Computed values

[rev-vdW-DF2] the reaction Al(CH3)3* + RuCl2(CO)3* → Al(CH3)3Cl* + RuCl(CO)3* on Ru(0001) (remark: this method missed its lab check; only an estimate, as no saddle converged; further bonds break past the saddle): ΔE‡ from the separately adsorbed reactants = 0.52 eV
[rev-vdW-DF2] Mo(111) surface with adsorbed Mo((CH3)3CN): shortest Mo_ads–Mo_surf distance = 2.40 angstrom, closest N(ads)–Mo(surf) contact = 2.09 angstrom, d_max(C-C) within the adsorbate = 1.54 angstrom, d(Mo–N) in the adsorbate = 2.07 angstrom, d(C–N) in the adsorbate = 1.48 angstrom
[HSE06-D3(BJ)//r2SCAN+rVV10] hydroxylated monoclinic ZrO2(-111), with 4.5 bridging OH per nm², reaction O-H* + WF6 → O-WF5* + HF (first ligand exchange), 1.33 nm² cell (remark: r2SCAN+rVV10 missed its lab check on barriers; other bonds change too): activation barrier (from the start of the path) = 0.86 eV, ΔETS (vs. separated reactants) = -2.01 eV, reverse activation energy relative to the adsorbed products = 1.27 eV
[HSE06 on r2SCAN geometries] amorphous 1:1:4 indium-gallium-zinc oxide, Zn atom (bonded to 4 O; 3.90 Å from the defect) at an O vacancy holding one H (charge +1; as H on metal; the missing O was bonded to 4 Zn; nearest metals Zn at 1.9 Å, Zn at 2.1 Å, Zn at 2.4 Å, Zn at 2.8 Å and Zn at 2.9 Å) (remark: such values missed their lab check; a learned potential made the glass): electric quadrupole interaction constant C_Q(⁶⁷Zn) = 11.1 MHz
[RPBE//r2SCAN+rVV10] bare Co(0001), reaction AlMe2(OiPr) → AlMe(OiPr)* + Me* (AlMe2(OiPr) = isopropoxodimethylaluminium), 0.84 nm² cell (remark: not checked against measurements): reaction energy before product desorption, relative to the separated reactants = -0.24 eV
[PBE0-D3(BJ)//ωB97X-D3(BJ)] the gas-phase dissociative electron attachment e⁻ + CH3CF2CH3 → CH3CFCH3 + F⁻, parent molecule: 2,2-difluoropropane (remark: not checked against measurements): 0 K thermochemical threshold energy = 1.80 eV
[RPBE] CsCl-type NiAl(110) / O (3.4 atoms/nm²) / CsCl-type NiAl(110) stack, listed from the bottom up, close-packed rows parallel (remark: the same calculation in r2SCAN missed its lab check; an idealized interface): W_sep,min = 2.24 J m-2
[DFT-HSE06] IGZO (InGaZnO4) in P2/m, zinc vacancy defect (VZn), Ga and Zn ordered in rows, charge +1, spin 1/2, about C1 symmetry, nucleus: In with 6 O at 2.15 to 2.23 Å, 4.69 Å from the atom with the most spin (remark: the state is in doubt; the isotropic part lacks core polarization): A(¹¹⁵In) principal value (smallest in magnitude) = -6.85 MHz, ¹¹⁵In A-tensor principal component (middle in magnitude) = -7.29 MHz, A(¹¹⁵In) principal value (largest in magnitude) = -7.64 MHz
[DFT-r2SCAN] face-centred cubic copper (111) surface beneath a thin melt-quenched tantalum layer, layer of 26 atoms per nm², mean of 2 samples, 89 Å² surface cell (remark: not checked against measurements; a learned potential made the layer; so thin a layer can crystallize, which makes the result depend on the cell): k∥-conserving fraction of electron reflection = 0.26, R_inter (fraction of electrons reflected into another band) = 0.00
[r2SCAN+rVV10] monolayer In2S3 in the α-In2Se3 structure, uniform polarization reversal at fixed lattice, starting with the fourfold metal below and sixfold above, s is the path length over all atoms (remark: not checked against measurements): electrostatic potential difference at s = 2.93 Å (top vacuum minus bottom vacuum) = -0.09 V, electrostatic potential difference at s = 3.41 Å (top vacuum minus bottom vacuum) = 0.48 V, electrostatic potential difference at s = 3.79 Å (top vacuum minus bottom vacuum) = 0.86 V, electrostatic potential difference at s = 4.27 Å (top vacuum minus bottom vacuum) = 1.27 V, electrostatic potential difference at s = 4.64 Å (top vacuum minus bottom vacuum) = 1.47 V, electrostatic potential difference at s = 5.04 Å (top vacuum minus bottom vacuum) = 1.60 V
[transition-state theory on optB88-vdW//r2SCAN+rVV10] a-SiO2 (4.1 OH/nm²), tris(acetylacetonato)ruthenium adsorbed on a full inhibitor layer of bis(dimethylamino)dimethylsilane (bound by SiMe2(NMe2)2 + H* → SiC4H12N* + C2H7N; 2.1 per nm²), less one molecule per cell,, 1.45 nm² cell, gas at 10 Pa (remark: not checked against measurements; one patch of a glass that a learned potential made; the reference layer relaxed to a lower form; the slab has a lower form; with estimated vibrations): log10 of the equilibrium fractional coverage by the intact molecule at 250 °C, ignoring reactions = -0.2
[r2SCAN+rVV10] wurtzite GaN with In on 16.7% of the cation sites, (0001) film at +3% biaxial strain, one quasi-random Ga40In8N48 cell (remark: this method missed its lab check): ε∞ (E ⊥ c) = 6.06, high-frequency relative permittivity ε∞ along c = 6.01